LaAuAs (P63/mmc) | SevenNet-l3i5 (machine-learned potential) (remark: doubtful: it relaxed to a cell whose proportions differ from the given one's by over 8%; without LO-TO splitting) | highest Γ-point phonon frequency 139 cm-1
Ta$_{2}$W$_{2}$S$_{7}$Te (P3m1), neutral tellurium on the sulfur site (site 3 of 7), 36-atom cell | HSE06+D3(BJ) | density of states N(E) averaged over approximately E$_{F}$ ± 0.4 eV 0.379 states/eV per atom
Pd3Al (P4/mbm), neutral Al vacancy, 32-atom cell, Pd-rich | HSE06 (remark: doubtful: it includes the strain energy of another functional's geometry) | E$_{f}$ 1.01 eV
Sc$_{2}$ZrCo$_{3}$ (P4/mmm) | r2SCAN | S-wave velocity of the polycrystalline material 3.294 km/s | Debye temperature from elastic wave velocities 433.1 K
Mg3Zn3Se4O2 (R32) | MACE-MPA-0+D3(BJ) (machine-learned potential) | Γ-point frequency of the computational cell's topmost phonon branch 464.9 cm-1
Hf5SSe8Te (Cm), sheet, 1 layer | r2SCAN+D3(BJ) | valence band maximum below the vacuum level 5.75 eV
WMo$_{9}$Ge$_{4}$Si$_{2}$ (P1), silicon-site tin (next to 10 Mo), 1 in 4 | r2SCAN | a-axis length 4.965 Å | b-axis lattice constant 7.364 Å | lattice constant c 7.426 Å | average distance from the dopant site to its 10 nearest neighbors 2.795 Å | change in average atomic volume 1.868 %
ZrWMoN$_{2}$ (Cc) | PET-MAD-S 1.6 (machine-learned potential) | formation energy from the elements -0.75 eV atom⁻¹
NiCu$_{3}$ (I4/mmm), nickel-site cobalt, 1 in 8 | PBEsol | density of states N(E) averaged over approximately E$_{F}$ ± 0.4 eV 0.686 states/eV per atom | spin polarisation in the vicinity of the Fermi level -13.45 % | maximum site-projected spin moment 1.348 Bohr magnetons
RbNa2TaSe4 (I-42m), (100) surface, 3.8 Å film | BEEF-vdW | CBM depth below vacuum 3.86 eV
TiNbCo$_{16}$ (C2/m) | MACE-MPA-0 (machine-learned potential) | formation energy from the elements -0.04 eV atom⁻¹
LaAu (Pnma), (001) surface, 5.9 Å film | PET-MAD-S 1.6 (machine-learned potential) | γ$_{surf}$ 1.03 J/m2